formula  symmetry  functional  result
monoclinic La4AuSeS2  #10  r2SCAN+rVV10  nearest-neighbour bond length d(La–S) 2.94 Å; nearest-neighbour bond length d(La–Au) 3.04 Å; nearest-neighbour bond length d(La–Se) 3.05 Å
CaLa2Ag3  P4/mmm  DFT-r2SCAN  nearest-neighbour bond length d(Ca–Ag) 3.24 Å; nearest-neighbour bond length d(La–Ag) 3.26 Å
orthorhombic K5OI2Br  #71  r2SCAN+rVV10  nearest-neighbour bond length d(K–O) 2.55 Å; nearest-neighbour bond length d(K–I) 3.47 Å; nearest-neighbour bond length d(K–Br) 3.69 Å
tetragonal CaPd2Al4  #136  DFT-r2SCAN  nearest-neighbour bond length d(Pd–Al) 2.55 Å; nearest-neighbour bond length d(Ca–Pd) 3.01 Å
monoclinic tungstic oxide (WO3)  #6  DFT-r2SCAN  nearest-neighbour bond length d(W–O) 1.69 Å
triclinic C6H14I4N2O2Zn  #2  r2SCAN+rVV10  nearest-neighbour bond length d(H–O) 0.97 Å; nearest-neighbour bond length d(N–H) 1.03 Å; nearest-neighbour bond length d(H–C) 1.08 Å; C–C nearest-neighbor distance 1.38 Å; nearest-neighbour bond length d(H–I) 2.56 Å; nearest-neighbour bond length d(Zn–I) 2.61 Å
triclinic CuCm2(SO4)2(TeO3)2  #2  r2SCAN+U  nearest-neighbour bond length d(S–O) 1.46 Å; nearest-neighbour bond length d(Te–O) 1.89 Å; nearest-neighbour bond length d(Cu–O) 1.94 Å; nearest-neighbour distance d(Cm–O) 2.36 Å
monoclinic Sn3S2Cl2  #12  r2SCAN+rVV10  nearest-neighbour bond length d(Sn–S) 2.65 Å; nearest-neighbour bond length d(Sn–Cl) 2.83 Å
trigonal RbZnInCl6  #163  r2SCAN+rVV10  nearest-neighbour bond length d(Zn–Cl) 2.46 Å; nearest-neighbour bond length d(In–Cl) 2.52 Å; nearest-neighbour bond length d(Rb–Cl) 3.23 Å
monoclinic GaHf5S8  #12  DFT-r2SCAN  nearest-neighbour bond length d(Hf–S) 2.52 Å; nearest-neighbour bond length d(Ga–S) 3.44 Å
rhombohedral Na2BaV2O7  #155  DFT-r2SCAN  nearest-neighbour bond length d(V–O) 1.69 Å; nearest-neighbour bond length d(Na–O) 2.22 Å; nearest-neighbour bond length d(Ba–O) 2.70 Å
triclinic C16H20CoMo6N6O22  #2  r2SCAN+rVV10  nearest-neighbour bond length d(Mo–O) 1.70 Å; nearest-neighbour bond length d(Co–O) 1.99 Å
Cs2TlNpCl6  Pmmn  r2SCAN+U  nearest-neighbour bond length d(Np–Cl) 2.72 Å; nearest-neighbour bond length d(Tl–Cl) 3.11 Å; nearest-neighbour bond length d(Cs–Cl) 3.53 Å
monoclinic Pb2(OH)2BrCl  #8  DFT-r2SCAN  nearest-neighbour bond length d(O–H) 0.97 Å; nearest-neighbour bond length d(Pb–O) 2.38 Å; nearest-neighbour bond length d(H–Cl) 2.74 Å; nearest-neighbour bond length d(H–Br) 2.78 Å
tetragonal Cu2NiAl  #123  DFT-r2SCAN  Cu–Cu nearest-neighbor distance 2.50 Å; nearest-neighbour bond length d(Ni–Al) 2.50 Å
orthorhombic LaCuSnTeSe2  #63  r2SCAN+rVV10  nearest-neighbour bond length d(Cu–Se) 2.46 Å; nearest-neighbour bond length d(Cu–Te) 2.67 Å; nearest-neighbour bond length d(La–Se) 2.99 Å; nearest-neighbour bond length d(Sn–Se) 3.04 Å
monoclinic C12H16OSi  #4  r2SCAN+rVV10  nearest-neighbour bond length d(H–C) 1.08 Å; nearest-neighbour bond length d(C–O) 1.21 Å; C–C nearest-neighbor distance 1.34 Å; nearest-neighbour bond length d(Si–C) 1.86 Å
monoclinic Sc3CuGa3  #12  DFT-r2SCAN  nearest-neighbour bond length d(Cu–Ga) 2.39 Å; Ga–Ga nearest-neighbor distance 2.50 Å; nearest-neighbour bond length d(Sc–Ga) 2.83 Å
triclinic Ce4Ga2O4S5  #1  DFT-r2SCAN  nearest-neighbour bond length d(Ga–S) 2.22 Å; nearest-neighbour bond length d(Ce–O) 2.30 Å
orthorhombic KHSi2O5  #62  DFT-r2SCAN  nearest-neighbour bond length d(H–O) 1.20 Å; nearest-neighbour bond length d(Si–O) 1.60 Å; nearest-neighbour bond length d(K–O) 2.80 Å
triclinic C10H13N3O6  #1  r2SCAN+rVV10  nearest-neighbour bond length d(H–N) 1.02 Å; nearest-neighbour bond length d(C–H) 1.07 Å; nearest-neighbour bond length d(H–O) 1.08 Å; nearest-neighbour bond length d(C–O) 1.23 Å; C–C nearest-neighbor distance 1.34 Å
tetragonal Cr2CoRh9  #123  DFT-r2SCAN  nearest-neighbour bond length d(Co–Rh) 2.65 Å; Rh–Rh nearest-neighbor distance 2.65 Å; nearest-neighbour bond length d(Cr–Rh) 2.67 Å
cubic CrIrBe4  #216  DFT-r2SCAN  Be–Be nearest-neighbor distance 2.16 Å; nearest-neighbour bond length d(Cr–Be) 2.54 Å; nearest-neighbour bond length d(Ir–Be) 2.54 Å
CsHg(CO3)2  C2/c  DFT-r2SCAN  nearest-neighbour bond length d(C–O) 1.26 Å; nearest-neighbour bond length d(Hg–O) 2.05 Å; nearest-neighbour bond length d(Cs–O) 3.16 Å
monoclinic Rb2Au2Se3  #15  r2SCAN+rVV10  nearest-neighbour bond length d(Au–Se) 2.42 Å; nearest-neighbour bond length d(Rb–Se) 3.47 Å
Ta4V2Ga3C3  C2/c  DFT-r2SCAN  nearest-neighbour bond length d(V–C) 2.06 Å; nearest-neighbour bond length d(Ta–C) 2.15 Å; nearest-neighbour bond length d(V–Ga) 2.72 Å
orthorhombic Sr3SbAs  #59  r2SCAN+rVV10  nearest-neighbour bond length d(Sr–As) 3.14 Å; nearest-neighbour bond length d(Sr–Sb) 3.20 Å
rhombohedral CaCr2HfO6  #146  r2SCAN+U  nearest-neighbour bond length d(Cr–O) 1.96 Å; nearest-neighbour bond length d(Hf–O) 2.06 Å; nearest-neighbour bond length d(Ca–O) 2.25 Å
tetragonal VPd15Bi4  #123  DFT-r2SCAN  Pd–Pd nearest-neighbor distance 2.74 Å; nearest-neighbour bond length d(V–Pd) 2.74 Å; nearest-neighbour bond length d(Pd–Bi) 2.87 Å
Cr2Ni6Pd  C2/m  DFT-r2SCAN  Ni–Ni nearest-neighbor distance 2.43 Å; nearest-neighbour bond length d(Cr–Ni) 2.46 Å; nearest-neighbour bond length d(Ni–Pd) 2.55 Å
C7H15NO3  P21  r2SCAN+rVV10  nearest-neighbour bond length d(H–O) 0.99 Å; nearest-neighbour bond length d(C–H) 1.08 Å; nearest-neighbour bond length d(C–O) 1.25 Å; nearest-neighbour bond length d(C–N) 1.49 Å
Ti4MnFe3  P4/mmm  DFT-r2SCAN  nearest-neighbour bond length d(Ti–Fe) 2.54 Å; nearest-neighbour bond length d(Ti–Mn) 2.57 Å